First-principles data

With r²SCAN+rVV10, we obtain for Cu$_{2}$Bi$_{3}$I$_{2}$ (space group R-3m, no. 166) a volume of 31.1 Å³/atom.
Calculations on MnW$_{7}$Se$_{15}$Br (space group Cm, no. 8) with r²SCAN+rVV10 yield a formation energy of -0.55 eV/atom.
With r2SCAN meta-GGA, we obtain for B$_{4}$O$_{3}$N$_{2}$ (space group Cmcm, no. 63) a density of 2.25 g/cm³, an energy above competing phases of 41 meV/atom and a cohesive energy of 6.72 eV/atom.
Calculations on LaSbSiO$_{6}$ (space group P312, no. 149) with r2SCAN meta-GGA yield a shear modulus of 70 GPa and a Young's modulus of 184 GPa.